| Crystal | Case | Method | Remark | E_A (Arrhenius) for volatile product desorption at 250 °C [eV] | Base-10 logarithm of the product desorption rate constant in s⁻¹ at 250 °C |
|---|---|---|---|---|---|
| hydroxylated monoclinic HfO2(-111), with 2.3 terminal OH and 2.3 bridging OH per nm² | reaction C3H9OSi* + H* → C3H10OSi at a full inhibitor layer of (dimethylamino)trimethylsilane (bound by SiMe3(NMe2) + H* → SiC3H9* + C2H7N; 3.1 per nm²), 1.31 nm² cell | transition-state theory on optB88-vdW//r²SCAN+rVV10 | r2SCAN+rVV10 missed its lab check on layers' densities and losses | 1.24 | 6.3 |
| Si(100)-(2×1), with one H on each dimer atom, carrying the product of Si-H* + Ru(dmpd)2 → Si-Ru(dmpd)* + Hdmpd (with further changes of bonds) | reaction RuH(dmpd)* + H2 → RuH2* + Hdmpd, 1.18 nm² cell, gas at 10 Pa | transition-state theory on HSE06-D3(BJ)//r²SCAN+rVV10 | not checked against measurements; other bonds change too; the precursor's own reaction is doubtful | 1.58 | 4.5 |